Calculated properties

| crystal | symmetry | case | method | defect formation enthalpy ΔHf [eV] |
|---|---|---|---|---|
| V6AlGe | Pm-3 | neutral Ge_Al defect, 32-atom simulation cell, with respect to the elemental phases | DFT (PBEsol) | -1.0 |